Tl3ZnAsSe4 [P1, No. 1], in the ZnIn3AsSe4 lattice; HSE06; calculated band gap 0.74 eV
intermetallic Pt7Pd [Fm-3m, No. 225]; PBEsol+DMFT; largest lasting moment of a d shell in the paramagnet 0.101 μB; largest instantaneous moment of a d shell 0.760 μB; mass enhancement of the quasiparticles 1.019
ordered Al0.5Ga0.5Te [Cm, No. 8]; HSE06+D3 (remark: doubtful); electron effective mass 0.28 m_e
InB4P2As3 [Imm2, No. 44]; r2SCAN; formation energy -0.05 eV/atom